First-principles data

formula & case & theory & remark & result \\
\hline
amorphous Si2N2O with 1.7 NH2, 3.4 OH and 3.4 NH per nm² & reaction NH2* + N2H4 → NHNH2* + NH3 (surface group's replacement), A_cell = 1.18 nm² & RPBE//r2SCAN+rVV10 & not checked against measurements; its edge-sharing tetrahedra may be unusually reactive; one patch of a glass that a learned potential made & barrier height ΔE‡ referenced to the adsorbed reactant state 1.56 eV; relative energy of the TS (separated reactants = 0) 1.38 eV; backward activation energy from the adsorbed product complex 1.34 eV \\
SF6 adsorbed on GaN(0001), with OH on three in four of the top Ga atoms and H2O on the rest & coverage 0.95 per nm², intact & r2SCAN+rVV10 & the slab has an unscreened polarization field; the surface is metastable, as it has a lower form & minimum non-bonding separation of adsorbate F from surface H 2.34 angstrom; largest Δr(S–F) upon adsorption 0.006 angstrom \\
AlI3 adsorbed on Al/Ni-terminated NiAl(110) precovered with 1.2 iPr-amd per nm² & 1.64 nm² cell, iPr-amd: N,N'-diisopropylacetamidinate & rev-vdW-DF2 & a bond is so stretched that an adsorbate may be little more than its pieces; an adsorbed state may be short-lived; it may split as it lands & net atoms-in-molecules (AIM) charge of the adsorbate -0.16 e; work function change upon adsorption, ΔΦ 0.49 eV; highest adsorbate normal-mode frequency (harmonic approximation) 333 1/cm \\
Sb-doped CdTe (F-43m, 9.0×10²⁰ cm⁻³, 6.25% of Te sites substituted) & regular array of uncharged dopant atoms, r2SCAN+rVV10-optimized cell of the undoped host, spin-orbit effects omitted & TASK on r2SCAN geometries & the same calculation in HSE06 missed its lab check & calculated Eg(charged) − Eg(neutral) for the undoped host with as many holes in jellium 0.033 eV; optical bandgap increase of the undoped host with as many holes in a homogeneous neutralizing background 0.393 eV; m*_opt (undoped host + jellium, same hole concentration) 0.646 mₑ; unscreened plasmon energy of the undoped host at matched hole density in a homogeneous neutralizing background 1.39 eV \\
the gas-phase ion-pair formation e⁻ + BCl3(NMe3) → BCl2(NMe3)⁺ + Cl⁻ + e⁻ & - & CCSD(T)//ωB97X-D3(BJ) & not checked against measurements & 0 K thermochemical limit for the reaction 6.58 eV \\
H2O on Rh(111) at an initial Cp coverage of 1.9 nm⁻² & slab cell with a surface area of 1.57 nm² & rev-vdW-DF2 & - & net atoms-in-molecules (AIM) charge of the adsorbate -0.07 e; work function change upon adsorption, ΔΦ 0.16 eV; highest adsorbate normal-mode frequency (harmonic approximation) 3696 1/cm \\
fivefold site on the (100) surface of ScF3 & ligand transfer F* + HI → I* + HF, which hands I to a top Sc atom (originally bonded to 5 F), 1.62 nm² slab cell & RPBE//r2SCAN+rVV10 & not checked against measurements & energy of reaction between the separated reactants and the separated products 0.36 eV; reaction energy from the separated reactants to the adsorbed products, before desorption 0.52 eV; energy to desorb the gaseous product -0.16 eV \\
the reaction Al(CH3CH(CH2)CH3)2* + Ni(tmeda)Cl2* → Al(CH3CH(CH2)CH3)2Cl* + Ni(tmeda)Cl* on Al-terminated Ni2Al3(10-11) & tmeda: tetramethylethylenediamine & harmonic transition-state theory on optB88-vdW//rev-vdW-DF2 & the same calculation in rev-vdW-DF2 missed its lab check on barriers; only an estimate, as no saddle converged & base-10 logarithm of the per-site forward rate constant in s⁻¹ at 200 °C and unit coverages 0.2; base-10 logarithm of the per-site forward rate constant in s⁻¹ at 300 °C and unit coverages 2.1; base-10 logarithm of the per-site forward rate constant in s⁻¹ at 400 °C and unit coverages 3.4; log10(k_rev/s⁻¹) at 300 °C, per site at unit coverages -2.4 \\